Simulation summary

crystal & case & method & remark & result \\
\hline
Cl-terminated Si(100)-(2×1) (one Cl per dimer atom) & one impact of a neutral 50 eV Ar atom, incident at 75° from the normal, on a line that passes 1.52 Å from Cl 1.9 Å above the top and 0.90 Å from Cl 1.9 Å above the top, slab at 0 K, depths below the host's highest atom, negative above it & r²SCAN molecular dynamics & one trajectory, not a mean & E_kin of the projectile at 0.8 fs 50.01 eV; E_kin of the projectile at 5 fs 50.02 eV; E_kin of the projectile at 9.2 fs 50.03 eV; E_kin of the projectile at 13.4 fs 50.05 eV; E_kin of the projectile at 17.6 fs 50.04 eV; E_kin of the projectile at 21.7 fs 49.95 eV \\
pristine Pt(111) & one impact of a neutral 6.8 eV Xe atom, impact at 45° to the surface normal on a slab at 0 K, incoming line at perpendicular distances of 0.97 and 1.34 Å from two uppermost Pt atoms, depth positive below the highest host atom and negative above & r²SCAN molecular dynamics & one trajectory, not a mean & E_kin of the projectile at 1.3 fs 6.86 eV; E_kin of the projectile at 24 fs 6.90 eV; E_kin of the projectile at 44.4 fs 6.92 eV; E_kin of the projectile at 64.8 fs 6.81 eV; E_kin of the projectile at 85.7 fs 6.18 eV; E_kin of the projectile at 108.2 fs 4.87 eV \\
pristine W(100) & one impact of a neutral 15 eV He atom, θ = 0° from the surface normal, impact parameters b_1 = 1.21 Å and b_2 = 1.58 Å (both top-layer W), T_slab = 0 K, depth = 0 at the topmost host atom, negative above & r²SCAN molecular dynamics & one trajectory, not a mean & E_kin of the projectile at 0.5 fs 14.95 eV; E_kin of the projectile at 2.9 fs 14.81 eV; E_kin of the projectile at 5.4 fs 14.44 eV; E_kin of the projectile at 7.8 fs 13.37 eV; E_kin of the projectile at 10.5 fs 9.22 eV; E_kin of the projectile at 14 fs 5.36 eV \\
fluorinated (-111) surface of monoclinic HfO₂ with 18.3 fluorine atoms per square nanometer & one impact of a neutral 35 eV Ar atom, normally incident, aimed 1.14 Å from F at height 1.0 Å and 1.30 Å from Hf at depth 0.5 Å, substrate temperature 0 K, depths relative to the highest substrate atom, negative above it & r²SCAN molecular dynamics & one trajectory, not a mean & E_kin of the projectile at 1 fs 35.02 eV; E_kin of the projectile at 6 fs 34.91 eV; E_kin of the projectile at 11 fs 33.70 eV; E_kin of the projectile at 16.3 fs 28.04 eV; E_kin of the projectile at 18.5 fs 24.77 eV; E_kin of the projectile at 22.2 fs 21.25 eV \\